{"compound": "Ba4Ag4Si2Te9", "space_group": "Pbam, No. 55", "method": "r2SCAN+rVV10", "Pugh's ratio B/G": 1.96, "longitudinal sound velocity [km/s]": 3.30, "transverse elastic wave velocity v_t [km/s]": 1.82, "average acoustic velocity [km/s]": 2.03, "Debye temperature (Θ_D) [K]": 190, "minimal lattice thermal conductivity (k_min) [W/(m·K)]": 0.38}
{"compound": "Ba2Co(BO3)2", "space_group": "C2/m, No. 12", "method": "r2SCAN+U", "Pugh's ratio B/G": 2.88, "longitudinal sound velocity [km/s]": 4.96, "transverse elastic wave velocity v_t [km/s]": 2.42, "average acoustic velocity [km/s]": 2.72, "Debye temperature (Θ_D) [K]": 348, "minimal lattice thermal conductivity (k_min) [W/(m·K)]": 1.0}